Simulation summary

r²SCAN predicts that Y2IrGa6 (C2/m) has an electron occupation of the 4p subshell per gallium atom of 2.1 and a normalized first moment of the occupied Ga 4p projected density of states about E_F of -3.53 eV.